Crystal & Case & Functional & Remark & Result \\
\hline
thermal atomic layer deposition of PtSi from sequential Pt(CH₂CHCH₂)₂ and SiH₄ pulses on the silicon-terminated PtSi(011) surface (lattice parameters b < a < c) & doses: 10 Pa for 2 s then 100 Pa for 10 s, with 5 s purges & a mean-field microkinetic model on rev-vdW-DF2 (worse than guessing on published processes) & this model missed its lab check; growth from the precursor alone may be false; the model has no sink for the precursor's carbon, so any that stays limits growth; saturation is unsure, as dense layers rebuild the surface; self-limited growth, off the film's composition & net growth per cycle of platinum at a deposition temperature of 100 °C 0.53 atoms/nm²; net growth per cycle of silicon at a deposition temperature of 100 °C 0.29 atoms/nm² \\
thermal atomic layer deposition of Pt on Pt(111) from Pt(CH₃)₂(CO)₂ and H₂, with Pt(CH₃)₂(CO)₂ dosed first & doses: 10 Pa for 2 s then 100 Pa for 10 s, with 5 s purges & a mean-field microkinetic model on rev-vdW-DF2 (worse than guessing on published processes) & this model missed its lab check; the model has no sink for the precursor's carbon, so any that stays limits growth; saturation is unsure, as dense layers rebuild the surface; self-limited growth, with solid C favoured & net growth per cycle of platinum at a deposition temperature of 100 °C 8.8 atoms/nm² \\